| compound | symmetry | system | theory | remark | result |
|---|---|---|---|---|---|
| ZrMo5Ge2 | P-4m2, #115 | - | r²SCAN | - | electrical resistivity at 300 K 29.9 μΩ-cm |
| Sr2Sb2O2S3 | C2/m, #12 | biaxially strained by -1.2% in the (001) plane | PBEsol | doubtful | ε(0) 93.4 |
| Li3YSc2S3Te3 | P31m, #157 | biaxially strained by +0.8% in the (10-10) plane | PET-OMAD-S (machine-learned potential) | - | elastic strain energy 0.702 meV/atom; mean biaxial stress (tension positive) 0.615 GPa |
| TiTaCo2Ge2 | P4mm | on the lattice of TiTaV2Ge2 | MS-B86bl | - | N(E) within ~0.2 eV of EF 0.689 states/eV per atom; spin polarisation near the Fermi level -24.90 %; maximum local spin moment 1.610 Bohr magnetons |